Simulation summary

Within r2SCAN, trigonal GaHgNaF6 [P-31c] is found to have a volume per atom of 13.7 Å³ per atom. Within r2SCAN, hexagonal Ga4Ta5 [P6_3/mcm] is found to have a volume per atom of 16.3 Å³ per atom. Within r2SCAN+rVV10, orthorhombic GeAsTe2 [Pmmm] is found to have a volume per atom of 25.6 Å³ per atom. Within r2SCAN, monoclinic FeVGe [C2/m] is found to have a volume per atom of 12.9 Å³ per atom. monoclinic Zr3Sc2YN6 [C2/m] was studied in r2SCAN, where its volume per atom equals 12.2 Å³ per atom. Within r2SCAN, tetragonal Zn5Ag4Ti [P4/mmm] is found to have a volume per atom of 15.5 Å³ per atom. ScAgGa [P-6m2] was studied in r2SCAN, where its volume per atom equals 18.4 Å³ per atom. CoAl2Cl8 [C2/c] was studied in r2SCAN+U+rVV10, where its volume per atom equals 24.7 Å³ per atom. hexagonal NbRb3F8 [P6_3mc] was studied in r2SCAN, where its volume per atom equals 17.2 Å³ per atom. orthorhombic GaNi2Y [Pmma] was studied in r2SCAN, where its volume per atom equals 16.0 Å³ per atom. orthorhombic ZnCu3La2 [Fmmm] was studied in r2SCAN, where its volume per atom equals 21.2 Å³ per atom. Within r2SCAN+rVV10, monoclinic C10H18P2Pb [C2/c] is found to have a volume per atom of 9.7 Å³ per atom. Rb2MoSe4 [Pnma] was studied in r2SCAN+rVV10, where its volume per atom equals 32.6 Å³ per atom. KCoFe(PO4)2 [P21/c] was studied in r2SCAN+U, where its volume per atom equals 12.9 Å³ per atom. Within r2SCAN+U, Sr4MnPdO8 [Cmmm] is found to have a volume per atom of 13.3 Å³ per atom. Within r2SCAN, monoclinic AgLi5Se3 [C2/c] is found to have a volume per atom of 18.6 Å³ per atom. Within r2SCAN, monoclinic PtRuV2 [C2/m] is found to have a volume per atom of 13.7 Å³ per atom. Within r2SCAN, monoclinic NbHf5C5 [C2/m] is found to have a volume per atom of 13.3 Å³ per atom. tetragonal MoTa2 [I4/mmm] was studied in r2SCAN, where its volume per atom equals 17.1 Å³ per atom. monoclinic BiZnCa [C2/m] was studied in r2SCAN+rVV10, where its volume per atom equals 27.6 Å³ per atom. tetragonal NpKCsO4 [I4mm] was studied in r2SCAN, where its volume per atom equals 19.5 Å³ per atom. Within r2SCAN, tetragonal InRu5Zr4 [P4/mmm] is found to have a volume per atom of 17.2 Å³ per atom. PtSe2O5 [C2/c] was studied in r2SCAN+rVV10, where its volume per atom equals 14.4 Å³ per atom. Cu2ZrTe2Se [C2/m] was studied in r2SCAN, where its volume per atom equals 24.6 Å³ per atom.